Simulation summary

| crystal | space group | case | method | remark | result |
|---|---|---|---|---|---|
| Ba2O6PtZr | Fm-3m | fluorine substituting for oxygen (F(O)), in the growth that favours it most | r²SCAN with HSE06 band edges | - | defect formation energy at the valence band maximum (q = +1) -0.24 eV |
| Au3NbTe4 | P-43m | barium substituting for gold (Ba(Au)), in the growth that favours it most | r²SCAN+rVV10 with HSE06 band edges | further charges may be stable | defect formation energy at the valence band maximum (q = -1) 3.94 eV |
| BaGeSi3O9 | P-6c2 | La on Ba's site, in the growth that favours it most | r²SCAN with HSE06 band edges | further charges may be stable | defect formation energy at the valence band maximum (q = +1) -2.30 eV; defect formation energy at the valence band maximum (q = 0) 2.69 eV; defect formation energy at the valence band maximum (q = -1) 7.58 eV |
| Cu2MgO4 | I41/a | chromium substituting for magnesium (Cr(Mg)), in equilibrium with the phases into which the crystal would decompose | r²SCAN with HSE06 band edges | further charges may be stable | defect formation energy at the valence band maximum (q = +2) -0.43 eV; defect formation energy at the valence band maximum (q = +1) 1.28 eV |
| orthorhombic barium orthosilicate | Pnma | nickel substituting for silicon (Ni(Si)), in the growth that favours it most | r²SCAN with HSE06 band edges | - | defect formation energy at the valence band maximum (q = +2) -0.82 eV; defect formation energy at the valence band maximum (q = +1) -0.46 eV; defect formation energy at the valence band maximum (q = 0) 0.80 eV |
| B2O5Pb2 | P1 | carbon substituting for oxygen (C(O)), site 1a at 0.9 0.43 0.41, in the growth that favours it most | r²SCAN with HSE06 band edges | further charges may be stable | defect formation energy at the valence band maximum (q = +2) -0.08 eV |
| HfSiO4 (hafnium silicate) | I41/amd | nitrogen in an interstitial position (N(i)), in the growth that favours it most | r²SCAN with HSE06 band edges | - | defect formation energy at the valence band maximum (q = +5) -0.46 eV; defect formation energy at the valence band maximum (q = +4) -0.20 eV; defect formation energy at the valence band maximum (q = +3) 0.18 eV |
| Ca3Hf4O12Sr | Pm | nitrogen substituting for oxygen (N(O)), site 2c at 0.69 0.31 0.66, in the growth that favours it most | r²SCAN with HSE06 band edges | further charges may be stable | defect formation energy at the valence band maximum (q = +1) 0.61 eV |